DFT results

Calculations on monoclinic HgBa₇Te₆ in C2/m with PBE yield a calculated band gap of 0.00 eV.
Calculations on tetragonal Sn₂BaP₂ in P4₂mc with r2SCAN yield a calculated band gap of 1.15 eV.